{"formula": "clean Cu(111) surface", "case": "1,3-dimethylimidazol-2-ylidene adsorbed, lateral cell area: 0.88 nm²", "xc": "r²SCAN+rVV10", "shortest distance from the molecule's C to the surface's Cu [Å]": 1.98, "net Bader charge of the adsorbed molecule [e]": 0.11}